Calculations on Al incorporated on the C sublattice (AlC) in AgBC₄N₄ (silver tetracyanoborate) [P4̄3m] (1 in 16) with HSE06 yield a computed highest occupied to lowest unoccupied eigenvalue gap of 2.617 eV, a M_tot per cell of 1 μ_B and a maximum site-projected spin moment of 0.650 μ_B.
Calculations on the (110) surface of CrRuIrGa [F-43m] (4.2 Å film) with r2SCAN (remark: not the ground state; doubtful) yield a magnetic moment of 0.39 μ_B/atom.
Calculations on a neutral Ge antisite on the Al site (GeAl) in EuAl₂Ge₂ [P3̄m1] (30-atom cell, from the pure elements) with HSE06 (remark: doubtful: it includes the strain energy of another functional's geometry) yield a formation energy E_f of 0.95 eV.
With HSE06, we obtain for neutral interstitial H (Hᵢ) in ordered PbS₀.₆₂₅Se₀.₃₇₅ [Pmm2] (32-atom cell, from the pure elements) (remark: doubtful: it includes the strain energy of another functional's geometry) a formation energy E_f of 1.31 eV.
With PBEsol, we obtain for a neutral Ge vacancy (site 2 of 15) in Ge15C [P1] (32-atom cell, Ge-rich) a formation energy E_f of 2.53 eV.
Calculations on a neutral As vacancy (VAs) in LaRu₂SiAs [I4mm] (25-atom cell, from the pure elements) with r²SCAN+SOC (remark: doubtful: it includes the strain energy of another functional's geometry) yield a formation energy E_f of 4.71 eV.
Calculations on TiPtGe₂ (0 1 0) [Pmc2₁] (6.4 Å film) with r2SCAN yield an electron work function of 4.80 eV.
With PBEsol, we obtain for a nanosheet of ordered Hf₀.₅Zr₀.₅S₂ a conduction band minimum below the vacuum level of 5.29 eV.
Calculations on a neutral K interstitial in KGeF2Cl [P21/m] (40-atom cell) with PBEsol yield a computed largest Eg near the Fermi energy of 2.875 eV and a computed highest occupied to lowest unoccupied eigenvalue gap of 0.000 eV.
Calculations on In substituting for Ge (site 2 of 2) in MnFe2Ge3 [Cmmm] (1 in 18) with LDA yield a mean density of states in a window of roughly ±0.4 eV centred on EF of 0.712 states/eV per atom, a DOS spin polarization near EF of -29.46 %, a M_tot per cell of 31.38 μ_B and a maximum site-projected spin moment of 2.382 μ_B.
With BEEF-vdW, we obtain for Ge incorporated on the C sublattice (GeC) (next to 3 Si and 1 Ti) in NbTi₂Si₂C₅ [P3m1] (1 in 15) a mean density of states in a window of roughly ±0.4 eV centred on EF of 0.317 states/eV per atom.
Calculations on ScTiO (1 1 0) [P4/nmm] (4.4 Å film) with HSE06 yield a computed bandgap energy of 0.00 eV.
With r2SCAN, we obtain for a neutral Ac vacancy (VAc) in Cs₂AcLaS₄ [P2/m] (32-atom cell) a computed largest Eg near the Fermi energy of 2.525 eV and a computed highest occupied to lowest unoccupied eigenvalue gap of 0.108 eV.
Calculations on AgBi₂F₈ (1 1 0) [C2/m] (3.5 Å film) with PBEsol yield an electron work function of 6.59 eV.
With PBEsol, we obtain for Mn₃Ni₂ [P4/mmm] (remark: doubtful) a mean density of states in a window of roughly ±0.2 eV centred on EF of 0.860 states/eV per atom, a DOS spin polarization near EF of -21.10 % and a maximum site-projected spin moment of 3.410 μ_B.
Calculations on the (100) surface of CdHg2Zn2Te5 [I-4m2] (8.9 Å film) with LDA yield a conduction band minimum below the vacuum level of 4.02 eV.
Calculations on Zn₅CdS₅Se [P2] with r2SCAN yield a vt (polycrystal) of 2.607 km s⁻¹ and an elastic Debye temperature θD of 315.1 K.
With TASK, we obtain for a neutral In vacancy (site 5 of 7) in In7N2P2Sb3 [R3m] (42-atom cell) a mean density of states in a window of roughly ±0.4 eV centred on EF of 0.240 states/eV per atom.
Calculations on Ba₆Au₃As₂P [Immm] with HSE06 (remark: doubtful: it includes the strain energy of another functional's geometry) yield a Ba₂AuP–Ba₂AuAs mixing energy (Fm3̄m endmembers as reference) of -0.100 meV atom⁻¹.
Calculations on PbSnTe2 [Pmma] with rMS-RPBEl yield a mean density of states in a window of roughly ±0.4 eV centred on EF of 0.180 states/eV per atom.
Calculations on a neutral Bi antisite on the Te site (BiTe) (site 3 of 3) in Sn₄BiTe₅ [R3̄m] (30-atom cell, from the pure elements) with PBEsol (remark: doubtful: it relaxed to a cell whose proportions differ from the given one's by over 8%) yield a formation energy E_f of 0.22 eV.
With PBEsol, we obtain for Bi₂Si₂O₇ (1 1 0) [C2/m] (11.1 Å film) a specific surface energy of 0.63 J/m².
With HSEsol, we obtain for Hf7NbIn4 [Cm] a computed bandgap energy of 0.00 eV.
Calculations on a (001) film of BaSnCuSe3 (about 9 Å thick (on the ordered crystal's own axes), with S for the outermost Se) with MS-B86bl yield an electron work function of 4.45 eV.